Computed values

compound & case & functional & remark & change in adsorption energy from the clean surface (positive if weaker) [eV] \\
\hline
SiH$_{2}$CH$_{3}$ on silicon-terminated CoSi$_{2}$(111) with a pre-existing N,N′-diisopropylacetamidinate (iPr-amd) coverage of 1.3 per nm² & 1.49 nm² cell, iPr-amd: N,N'-diisopropylacetamidinate & r2SCAN+rVV10//rev-vdW-DF2 & the same calculation in rev-vdW-DF2 missed its lab check on clean surfaces; the clean surface's cell may differ in width & 0.09 \\